1. monoclinic dibarium titanate: DFT (r2SCAN) rate of change of band-gap energy with temperature at room temperature -1.37 meV/K, zero-point renormalisation (ZPR) of Eg -520 meV, Eg(300 K) − Eg(static lattice) -777 meV, band gap shift ΔEg at room temperature relative to 0 K -257 meV, isotropic average of the electronic dielectric tensor 3.60
2. orthorhombic ordered CdTe0.75Se0.25 [Pmm2]: DFT (r2SCAN) thermal expansion contribution to the band gap temperature coefficient at room temperature 0.01 meV/K, lattice expansion contribution to the zero-point renormalization of the band gap -6 meV, implicit (lattice dilation) shift of Eg at room temperature from its static-lattice value 2 meV
3. Cs2PdI2Cl4 [I4/mmm]: DFT (r2SCAN) rate of change of band-gap energy with temperature at room temperature -0.31 meV/K, zero-point renormalisation (ZPR) of Eg -78 meV, Eg(300 K) − Eg(static lattice) -139 meV, band gap shift ΔEg at room temperature relative to 0 K -61 meV, isotropic average of the electronic dielectric tensor 7.60
4. rock-salt zinc monoxide: DFT (r2SCAN) thermal expansion contribution to the band gap temperature coefficient at room temperature -0.24 meV/K, lattice expansion contribution to the zero-point renormalization of the band gap -47 meV, implicit (lattice dilation) shift of Eg at room temperature from its static-lattice value -93 meV